DFT results

PBEsol predicts that Nb4BCO2 [P-3m1] has a ΔE_f of -1.25 eV/atom.
LDA gives SSe₅Sn₃ [P3m1] (remark: doubtful: it includes the strain energy of another functional's geometry) a ΔE_f of -0.39 eV/atom.
optB88-vdW predicts that MoS₄Zr [P2/m] (remark: doubtful: it includes the strain energy of another functional's geometry) has a ΔE_f of -1.30 eV/atom.
PBE predicts that C₂MoSi [P-4m2] has a ΔE_f of 0.39 eV/atom.
PBE+U gives CdMn₄O₈ [R-3m] a ΔE_f of -1.79 eV/atom.
PBE predicts that NiPtSi₄Ti₂ [Pm] has a ΔE_f of -0.51 eV/atom.
PBE+D3 gives ordered GaAs₀.₅Sb₀.₅ [Pmm2] (remark: doubtful: it includes the strain energy of another functional's geometry) a ΔE_f of -0.23 eV/atom.
PBEsol gives ordered Ba₀.₇₅Ca₀.₂₅ [P6₃/mmc] a ΔE_f of 0.10 eV/atom.
PBE gives BaO₆SrZr₂ [P4/mmm] a ΔE_f of -3.28 eV/atom.
r2SCAN gives HgGaAl4Se8 [F-43m] (remark: doubtful: it includes the strain energy of another functional's geometry) a ΔE_f of -0.77 eV/atom.
MACE-MPA-0 (machine-learned potential) gives Li₂O₂Pd [C2] a ΔE_f of -1.35 eV/atom.
PET-OMAD-S (machine-learned potential) gives ordered TiS₀.₅Se₁.₅ [P-3m1] (P-3m1-type order, 25% pairs of dissimilar atoms) (remark: doubtful: it includes the strain energy of another functional's geometry) a ΔE_f of -1.20 eV/atom.